DFT results

1. hexagonal WMoS₄ [P6̄m2], niobium on the tungsten site, 1-in-4 replacement: optB88-vdW (remark: doubtful: it includes the strain energy of another functional's geometry) substitutional energy -0.8 eV
2. monoclinic WMoTe₄ [P2₁/m], selenium on the tellurium site (site 3 of 4), 1-in-16 replacement: PBE+D3(BJ) substitutional energy -0.6 eV